## Cd4Zn2Se2TeS3 [P1]
DFT-LDA results
remark: doubtful: it includes the strain energy of another functional's geometry
mixing energy relative to Cd₂ZnSeTe₂ and Cd₂ZnSeS₂ in the Cmc21 structure: 10.53 meV/atom